missing O atom near the interface of amorphous HfO<sub>2</sub> with amorphous In<sub>2</sub>O<sub>3</sub>, 1.0 Å into the amorphous HfO2 from interface 1, total charge +2, reaction: among the atoms of H in the O vacancy + H on a nearby anion, a step that breaks In-H, Hf-H and O-H and forms In-H, Hf-H and O-H / r²SCAN + harmonic transition-state theory (remark: one path at one site in one model; a more direct path may be much lower; only H's modes are counted; no tunnelling; not checked against measurements) / factor by which the forward reaction is faster with hydrogen than with deuterium at 125 °C 1.5 / factor by which the forward reaction is faster with hydrogen than with deuterium at 400 °C 1.4 / H/D KIE for the reverse step at 125 °C 1.5 / H/D KIE for the reverse step at 400 °C 1.4